{"compound": "Pd3Co3GeSi2", "space_group": "P-6, No. 174", "system": "no spin", "method": "PBEsol", "remark": "doubtful", "N(E) within ~0.4 eV of EF [states/eV per atom]": 0.947}
{"compound": "TiSn2PtS8", "space_group": "P2/m, No. 10", "system": "-1.5% uniaxial strain along [100]", "method": "PBE+D3(BJ)", "N(E) within ~0.4 eV of EF [states/eV per atom]": 0.161, "elastic strain energy [meV/atom]": 1.925, "uniaxial tensile stress (negative in compression) [GPa]": -1.870}
{"compound": "WNbSi4", "space_group": "I41/amd, No. 141", "method": "r2SCAN", "N(E) within ~0.4 eV of EF [states/eV per atom]": 0.253}
{"compound": "Co2Pt5NiSi8", "space_group": "Cm, No. 8", "system": "+2% uniaxial strain along [100]", "method": "PBEsol", "N(E) within ~0.4 eV of EF [states/eV per atom]": 0.265, "elastic strain energy [meV/atom]": 3.357, "uniaxial tensile stress (negative in compression) [GPa]": 4.067}